Task: estimate the HSEsol result for Cd3ZnSe4 (space group P-43m).
Answer: electronic permittivity 6.28, lowest optical vibration at Γ 46 cm⁻¹ and highest vibration at Γ, with the longitudinal shift 224 cm⁻¹

Q: What does r²SCAN give for Ca2Ti3O8 (space group C2/m)?
A: The electronic permittivity is 4.45, the lowest optical vibration at Γ is 83 cm⁻¹ and the highest vibration at Γ, with the longitudinal shift is 756 cm⁻¹.